Simulation summary

Crystal, Space group, Method, Formation energy [eV per atom]
WMoN, "Imma, #74", DFT (PBEsol), -0.3